DFT results

r²SCAN+rVV10 with HSE06 band edges gives a hexagonal MoS2 (0001)/KrF2 (112) junction a band offset VBM(MoS2) − VBM(KrF2) of 3.81 eV and a band offset CBM(MoS2) − CBM(KrF2) of 0.617 eV. r²SCAN+rVV10 with HSE06 band edges gives hexagonal ZnS (10-10) [4H polytype] with a TiGa3 (101) overlayer (remark: this method failed a lab check: a barrier's change between two metals on one substrate) an n-SBH of 1.58 eV and a p-SBH of 1.86 eV. When ZnO (F-43m) is measured, the band gap is 3.27 eV (zinc blende). DD-RSH-CAM with spin-orbit coupling gives zinc-blende ZnO a computed band-gap energy of 3.76 eV. r²SCAN+rVV10 predicts that a film of Pt (111) on Cu2ZnGeSe4 (103), fit 2 (remark: this method failed a lab check: work of separation) has a work per unit area to separate the interface into two free surfaces of 2.02 J/m2. r²SCAN+rVV10 with HSE06 band edges gives a SnWO4 (010)/WSe2 (0001) junction a band offset VBM(SnWO4) − VBM(WSe2) of -0.364 eV and a band offset CBM(SnWO4) − CBM(WSe2) of -0.00185 eV. HSE06 + SOC gives the interface of Mg0.3125Cd0.6875S with Zn0.3125Hg0.6875S on MgS0.4375Se0.5625(001) a band offset CBM(Hg0.6875Zn0.3125S) − CBM(Cd0.6875Mg0.3125S) of -0.992 eV, a band offset VBM(Cd0.6875Mg0.3125S) − VBM(Hg0.6875Zn0.3125S) of -0.698 eV, a computed band gap Eg of Mg0.3125Cd0.6875S of 2.70 eV and a computed band gap Eg of Zn0.3125Hg0.6875S of 1.01 eV. r²SCAN+rVV10 predicts that Cmcm YGe3(001) on Fm-3m Au(100) has a work per unit area to separate the interface into two free surfaces of 2.22 J/m2, a shortest interatomic distance across the interface of 2.50 Å and a work function difference (YGe3 minus Au) of -1.10 eV. r²SCAN+rVV10 gives Ag2Cr2O7 (P-1) a computed band-gap energy of 1.39 eV.